* La4Bi2Sb [I-42d, No. 122]: r²SCAN+rVV10 absolute value of the spin moment μS at the La site (SOC included) 0.22 μ_B, net spin magnetisation including spin-orbit coupling 2.14 μB per formula unit
* Eu2Ir2GeC [Immm, No. 71]: r2SCAN meta-GGA absolute value of the spin moment μS at the Eu site (SOC included) 6.63 μ_B, net spin magnetisation including spin-orbit coupling 13.78 μB per formula unit
* YbBr3 [R-3, No. 148]: r²SCAN+rVV10 absolute value of the spin moment μS at the Yb site (SOC included) 0.73 μ_B
* K2CePuO4 [P2/m]: r²SCAN+U absolute value of the spin moment μS at the Ce site (SOC included) 0.94 μ_B, absolute value of the spin moment μS at the Pu site (SOC included) 4.23 μ_B, net spin magnetisation including spin-orbit coupling 5.85 μB per formula unit
* Cs2Pd2NpS4 [C2/m]: r²SCAN+rVV10 absolute value of the spin moment μS at the Np site (SOC included) 2.83 μ_B, net spin magnetisation including spin-orbit coupling 2.73 μB per formula unit
* CrTeS [P3m1, No. 156]: r²SCAN+rVV10 absolute value of the spin moment μS at the Cr site (SOC included) 2.62 μ_B, absolute value of the spin moment μS at the Te site (SOC included) 0.16 μ_B, net spin magnetisation including spin-orbit coupling 2.58 μB per formula unit
* KCu2SnF8 [P-1, No. 2]: r2SCAN meta-GGA absolute value of the spin moment μS at the Cu site (SOC included) 0.42 μ_B, net spin magnetisation including spin-orbit coupling 0.99 μB per formula unit
* FeSnF6·6H2O [R-3, No. 148]: r²SCAN+U+rVV10 absolute value of the spin moment μS at the Fe site (SOC included) 3.52 μ_B, net spin magnetisation including spin-orbit coupling 4.00 μB per formula unit
* double perovskite Eu2MgIrO6: r2SCAN meta-GGA absolute value of the spin moment μS at the Eu site (SOC included) 6.16 μ_B, absolute value of the spin moment μS at the Ir site (SOC included) 0.59 μ_B, net spin magnetisation including spin-orbit coupling 11.15 μB per formula unit
* Cd2PaPuO8 [Cmmm, No. 65]: r2SCAN meta-GGA absolute value of the spin moment μS at the Pu site (SOC included) 1.01 μ_B
* KU(PO4)2 [R-3, No. 148]: r²SCAN+U absolute value of the spin moment μS at the U site (SOC included) 0.85 μ_B, net spin magnetisation including spin-orbit coupling 0.94 μB per formula unit
* Tl2VCl3F [Immm, No. 71]: r²SCAN+U+rVV10 absolute value of the spin moment μS at the V site (SOC included) 2.19 μ_B
* Zn2NpI8 [C2/m, No. 12]: r²SCAN+rVV10 absolute value of the spin moment μS at the Np site (SOC included) 3.05 μ_B
* AgCrI4 [C2/m, No. 12]: r²SCAN+U+rVV10 absolute value of the spin moment μS at the Cr site (SOC included) 3.31 μ_B, net spin magnetisation including spin-orbit coupling 3.05 μB per formula unit
* TiTa3Mn8 [P3m1]: r2SCAN meta-GGA absolute value of the spin moment μS at the Ti site (SOC included) 0.24 μ_B
* YbMn(PO4)2 [P-1]: r²SCAN+U absolute value of the spin moment μS at the Yb site (SOC included) 0.84 μ_B, absolute value of the spin moment μS at the Mn site (SOC included) 3.30 μ_B